Calculated properties

formula  case  theory  remark  solute segregation energy, referenced to a substitutional site in bulk WSi2 (negative values favour segregation) [eV]
Mg in place of Si at the WSi2(110) (tetragonal) / TiN(111) (Ti-terminated) coincidence interface  on the most strongly compressed Si site, 0.71 nm²/solute, 4:9 matched surface cells, rotated 0.2°, TiN strained by 1.2%/0.4%  r2SCAN  not checked against measurements; an idealized interface, with no sites tried inside the TiN  0.61